Gd2(C3H2O6)3·6H2O(0001) surface in R32, 3 H termination above 3 H, 3 O and Gd, from the bulk band edges by r2SCAN+rVV10 => electron affinity (EA) 1.93 eV